With r2SCANh, we obtain for Ba2SeSI2 in C2 an alloy formation enthalpy from the C2/m parent compounds BaSI and BaSeI of 8.838 meV/atom.